## Na2CdSnS4 (space group I-4)
r2SCAN+rVV10 results
rigidity modulus: 7 GPa
tensile modulus: 20 GPa

## W2Fe21C6 (space group Fm-3m)
r2SCAN results
rigidity modulus: 112 GPa
tensile modulus: 292 GPa

## DyRu2B (space group Pnma)
r2SCAN results
rigidity modulus: 88 GPa
tensile modulus: 226 GPa

## Mo6ZnSi (space group Pm-3)
r2SCAN results
rigidity modulus: 133 GPa
tensile modulus: 339 GPa

## U2Co3Si (space group P6_3/mmc)
r2SCAN results
rigidity modulus: 85 GPa
tensile modulus: 220 GPa

## CaAg2GeSe4 (space group I222)
r2SCAN+rVV10 results
rigidity modulus: 11 GPa
tensile modulus: 30 GPa

## Dy4AsS3 (space group Pm-3m)
r2SCAN results
rigidity modulus: 57 GPa
tensile modulus: 144 GPa

## ZrMoN2 (space group P6_3/mmc)
r2SCAN results
rigidity modulus: 126 GPa
tensile modulus: 330 GPa

## Li3CrV4O8 (space group C2/m)
r2SCAN+U results
rigidity modulus: 96 GPa
tensile modulus: 236 GPa

## CaCuSeF (space group P4/nmm)
r2SCAN+rVV10 results
rigidity modulus: 36 GPa
tensile modulus: 95 GPa

## Y4Sb3Se (space group Cmmm)
r2SCAN results
rigidity modulus: 43 GPa
tensile modulus: 106 GPa

## SrLaO2Br (space group Cmcm)
r2SCAN results
rigidity modulus: 12 GPa
tensile modulus: 33 GPa

## RbCrV2O7 (space group P2_1/c)
r2SCAN+U results
rigidity modulus: 31 GPa
tensile modulus: 73 GPa

## Y3Ru2Hg (space group P-3m1)
r2SCAN+rVV10 results
rigidity modulus: 34 GPa
tensile modulus: 93 GPa

## CdGeAsP (space group I2_12_12_1)
r2SCAN+rVV10 results
rigidity modulus: 34 GPa
tensile modulus: 89 GPa

## ZrCuSiAs-type LaMnAsO
r2SCAN results
rigidity modulus: 43 GPa
tensile modulus: 108 GPa

## Mn4FeAl5 (space group C2/m)
r2SCAN results
rigidity modulus: 77 GPa
tensile modulus: 185 GPa

## PrPd2Au4 (space group I4/mmm)
r2SCAN results
rigidity modulus: 36 GPa
tensile modulus: 100 GPa

## Zn2GeO4 (space group R-3)
r2SCAN+rVV10 results
rigidity modulus: 28 GPa
tensile modulus: 78 GPa

## BaPt4As6 (space group C2/c)
r2SCAN results
rigidity modulus: 62 GPa
tensile modulus: 159 GPa

## YAuO3 (space group Pbcm)
r2SCAN results
rigidity modulus: 49 GPa
tensile modulus: 130 GPa

## ScZr3N4 (space group Cmmm)
r2SCAN results
rigidity modulus: 168 GPa
tensile modulus: 412 GPa

## Ti4BN2 (space group Cmcm)
r2SCAN results
rigidity modulus: 146 GPa
tensile modulus: 362 GPa

## La2NiRhO6 (space group P2_1/c)
r2SCAN results
rigidity modulus: 62 GPa
tensile modulus: 165 GPa

## BaZr(BO3)2 (space group R-3c)
r2SCAN+rVV10 results
rigidity modulus: 35 GPa
tensile modulus: 94 GPa

## V2MnB2 (space group P4/mbm)
r2SCAN results
rigidity modulus: 233 GPa
tensile modulus: 553 GPa

## Na2HgO2 (space group I4/mmm)
r2SCAN+rVV10 results
rigidity modulus: 25 GPa
tensile modulus: 66 GPa

## SrCaPb2O6 (space group Pmc2_1)
r2SCAN results
rigidity modulus: 56 GPa
tensile modulus: 146 GPa

## Na12Hg (space group Im-3)
r2SCAN results
rigidity modulus: 3 GPa
tensile modulus: 8 GPa

## Zr32C31 (space group Pm-3m)
r2SCAN results
rigidity modulus: 169 GPa
tensile modulus: 404 GPa

## orthorhombic LiMnO2
r2SCAN+U results
rigidity modulus: 76 GPa
tensile modulus: 187 GPa

## CuSn2As3 (space group Cc)
r2SCAN+rVV10 results
rigidity modulus: 33 GPa
tensile modulus: 84 GPa